{"compound": "Cs2Pb(CO3)2", "space_group": "R-3m", "method": "HSE06", "calculated electronic band gap [eV]": 5.21}
{"compound": "Ba3PaF10", "space_group": "No. 63", "method": "HSE06", "calculated electronic band gap [eV]": 3.25}
{"compound": "Mg9Si5", "space_group": "R-3c", "method": "r2SCAN", "calculated electronic band gap [eV]": 0.35}
{"compound": "CsRb4CuP2", "space_group": "No. 194", "method": "HSE06", "calculated electronic band gap [eV]": 0.87}
{"compound": "Ca5Ta4O15", "space_group": "P-3c1", "method": "HSE06", "calculated electronic band gap [eV]": 4.93}
{"compound": "NaCa3PtO6", "space_group": "No. 167", "method": "r2SCAN", "calculated electronic band gap [eV]": 0.00}
{"compound": "RbGdMgTe3", "space_group": "No. 63", "method": "HSE06", "calculated electronic band gap [eV]": 2.37}
{"compound": "CaAu4Al2", "space_group": "No. 139", "method": "r2SCAN", "calculated electronic band gap [eV]": 0.00}